{"formula": "zinc-blende SiC", "case": "silicon on the carbon site (SiC), total magnetic moment 1 μB for q = +1 and 0 μB for q = 0", "xc": "HSE", "E(+1/0) - E_VBM [eV]": 0.34, "E_CBM - E(+1/0) [eV]": 1.89}
{"formula": "baddeleyite-type HfO2", "case": "carbon dopant on an oxygen site paired with a silicon dopant on a hafnium site (CO–SiHf), at the O site with 4 Hf neighbors (average distance 2.20 Å), spin moment 0 μB in the 0 charge state and 1 μB in the -1 charge state", "xc": "r²SCAN", "remark": "it has rearranged away from the named sites; one charge is never the lowest (negative U); this method missed its lab check", "E(0/−1) - E_VBM [eV]": 2.44, "E_CBM - E(0/−1) [eV]": 2.15}
{"formula": "monoclinic ZrO2", "case": "interstitial oxygen (O_{i}), total magnetic moment 1 μB for q = -1 and 0 μB for q = -2", "xc": "HISS", "remark": "one charge is never the lowest (negative U); this method missed its lab check", "E(−1/−2) - E_VBM [eV]": 2.59, "E_CBM - E(−1/−2) [eV]": 3.54}
{"formula": "rutile GeO2", "sg": "P42/mnm", "case": "Pd on Ge's site, net spin 0 μB at charge 0 and 1 μB at charge -1", "xc": "r²SCAN", "remark": "this method missed its lab check", "E(0/−1) - E_VBM [eV]": 2.22, "E_CBM - E(0/−1) [eV]": 0.28}
{"formula": "Si2N2O", "sg": "Cmc21", "case": "B on Si's site next to B on Si's site, in its lowest form at each charge", "xc": "HSE", "remark": "the pair may not be bound; not checked against measurements", "E(−1/−2) - E_VBM [eV]": 2.51, "pressure coefficient of ε(-1/-2) − EV [meV/GPa]": 18, "rate of change with pressure of EC − ET for the (-1/-2) level [meV/GPa]": 40}
{"formula": "GaAs", "case": "copper dopant on a gallium site paired with a silicon dopant on an arsenic site (CuGa–SiAs), most stable configuration of each charge state", "xc": "r²SCAN", "remark": "the pair may not be bound", "E(−1/−2) - E_VBM [eV]": 0.59, "pressure coefficient of ε(-1/-2) − EV [meV/GPa]": 12, "rate of change with pressure of EC − ET for the (-1/-2) level [meV/GPa]": 98}
{"formula": "AlN", "case": "rhenium dopant on an aluminum site (ReAl), net spin moment: 4 μB for charge 0, 5 μB for charge -1, metastable defect configuration for charge 0", "xc": "HSE", "E(0/−1) - E_VBM [eV]": 3.97, "E_CBM - E(0/−1) [eV]": 1.62}
{"formula": "LiNbO3-type LiTaO3", "case": "lead dopant on a lithium site (PbLi)", "xc": "DD-RSH-CAM", "remark": "spin-orbit coupling matters here, and is left out", "E(+3/+1) - E_VBM [eV]": 3.37, "E_CBM - E(+3/+1) [eV]": 3.17}
{"formula": "α-quartz SiO2", "case": "sulfur dopant on an oxygen site paired with a tin dopant on a silicon site (SO–SnSi), total magnetic moment 1 μB for q = +1 and 0 μB for q = 0", "xc": "DD-r2SCAN", "E(+1/0) - E_VBM [eV]": 2.96, "E_CBM - E(+1/0) [eV]": 7.62}
{"formula": "an adatom of Re on free-standing monolayer 2H-MoS2", "xc": "r2SCAN+rVV10 + spin-orbit coupling", "remark": "the same atoms are lower as another defect; such values missed their lab check", "E(+2/+1) - E_VBM [eV]": -0.80, "E_CBM - E(+2/+1) [eV]": 2.53, "(+2/+1) transition level referenced to vacuum [eV]": -6.92, "E(+1/0) - E_VBM [eV]": 0.52, "E_CBM - E(+1/0) [eV]": 1.21, "(+1/0) transition level referenced to vacuum [eV]": -5.60}
{"formula": "α-Al2O3", "sg": "R-3c", "case": "germanium dopant on an aluminum site paired with an oxygen-site vacancy (GeAl–VO), total magnetic moment 0 μB for q = -1 and 1 μB for q = -2", "xc": "r²SCAN", "remark": "this method missed its lab check", "E(−1/−2) - E_VBM [eV]": 5.80, "E_CBM - E(−1/−2) [eV]": 1.35}
{"formula": "luzonite Ga0.75Al0.25As", "sg": "P-43m", "case": "gold dopant on a gallium site (AuGa), alloy with ordered site occupancies", "xc": "DD-RSH-CAM", "remark": "spin-orbit coupling matters here, and is left out; less sure for a partly filled d or f shell", "E(−1/−2) - E_VBM [eV]": 0.83, "E_CBM - E(−1/−2) [eV]": 1.06}